Simulation summary

Al2Ga2N2PSb (Amm2) was studied in LDA, where its density of states within about 0.4 eV of the Fermi level equals 0.173 states/eV per atom.

FeRuSc10 (P-1) was studied in HSE06, where its density of states within about 0.4 eV of the Fermi level equals 0.762 states/eV per atom and its highest zone-centre vibration of the computed cell equals 277.1 cm⁻¹.